Calculated properties

Task: estimate the LDA result for L12 Pt3Sn (Pm-3m).
Answer: net moment 0.0 μB per atom

Q: What does r2SCAN give for B9Mg2V4 (#164)?
A: The net moment is 0.0 μB per atom.

Task: estimate the r2SCAN result for Na2O5Si2 (#57).
Answer: net moment 0.0 μB per atom

Task: estimate the r2SCAN result for Th13N14 (P-1).
Answer: net moment 0.0 μB per atom

Q: What does r2SCAN give for Cu2In2IrPt3 (#69)?
A: The net moment is 0.0 μB per atom.

Q: What does HSEsol give for Al5C20N4PSi18 (#6)?
A: The net moment is 0.0 μB per atom.

Q: What does r2SCAN give for Sr4HgAs2S2 (I4/mmm)?
A: The net moment is 0.0 μB per atom.

Q: What does r2SCAN give for Ba7Ca16BeBr48 (P31m)?
A: The net moment is 0.0 μB per atom.

Q: What does r2SCAN give for As2CsTa (#15)?
A: The net moment is 0.0 μB per atom.

Q: What does r2SCAN give for Hf24In7Ga8B24 (P-62m)?
A: The net moment is 0.0 μB per atom.

Q: What does r2SCAN give for Hf5N8Sc2 (#139)?
A: The net moment is 0.0 μB per atom.

Q: What does r2SCAN+rVV10 give for LSO (Lu2O5Si)?
A: The net moment is 0.0 μB per atom.

Q: What does r2SCAN give for Ru3Sc2Si (#194) (remark: the magnetic order is undecided)?
A: The net moment is 0.3 μB per atom.

Q: What does r2SCAN give for Ca6O9Sc2 (#164)?
A: The net moment is 0.0 μB per atom.

Q: What does r2SCAN give for Cd2Hf2Mn (#139)?
A: The net moment is 0.0 μB per atom.

Q: What does PBEsol give for FLa4N2 (#164)?
A: The net moment is 0.0 μB per atom.

Q: What does r2SCAN+rVV10 give for Ta7Nb6Te26 (Ama2) (remark: the magnetic order is undecided)?
A: The net moment is 0.1 μB per atom.

Q: What does r2SCAN+rVV10 give for TiNbGe4 (F222)?
A: The net moment is 0.0 μB per atom.

Task: estimate the r2SCAN+U result for Ir2Ni13O16 (#166).
Answer: net moment 0.1 μB per atom

Task: estimate the r2SCAN+rVV10 result for CsBaTaO4 (P4/nmm).
Answer: net moment 0.0 μB per atom

Task: estimate the rev-vdW-DF2 result for As9H6Ir9N2S9 (#4).
Answer: net moment 0.0 μB per atom

Q: What does HSE06 give for N3TaZn2 (#44)?
A: The net moment is 0.0 μB per atom.

Q: What does r2SCAN give for O5RuSr2 (#62)?
A: The net moment is 0.0 μB per atom.

Q: What does r2SCAN give for ScInAl2O6 (P21/m)?
A: The net moment is 0.0 μB per atom.

Task: estimate the r2SCAN+U result for Al3UMo4O20 (P-1) (remark: the magnetic order is undecided).
Answer: net moment 0.0 μB per atom

Task: estimate the r2SCAN result for GeNiPb (#63).
Answer: net moment 0.0 μB per atom

Task: estimate the r2SCAN+rVV10 result for PdTe2V (#53).
Answer: net moment 0.0 μB per atom

Q: What does r2SCAN+U give for Bi7O24Te2W2Y (#1)?
A: The net moment is 0.0 μB per atom.

Task: estimate the r2SCAN result for S4Zr3 (#65).
Answer: net moment 0.0 μB per atom

Q: What does r2SCAN+rVV10 give for Cr2O8Ti (#198)?
A: The net moment is 0.0 μB per atom.

Task: estimate the r2SCAN+rVV10 result for ordered GeSe1.5S0.5 (#137).
Answer: net moment 0.0 μB per atom

Task: estimate the r2SCAN result for O5Ta2 (#10).
Answer: net moment 0.0 μB per atom